{"compound": "SiH2I2 on bare CoSi2(111) terminated by a Si-Co-Si trilayer", "system": "coverage 0.91 per nm², intact", "method": "r2SCAN+rVV10", "remark": "at best metastable, as a reacted form is lower in r2SCAN+rVV10", "shortest bond from adsorbate I to surface Co [Å]": 2.68, "largest change in I-Si bond length on adsorption [Å]": 0.100, "largest change in Si-H bond length on adsorption [Å]": 0.003}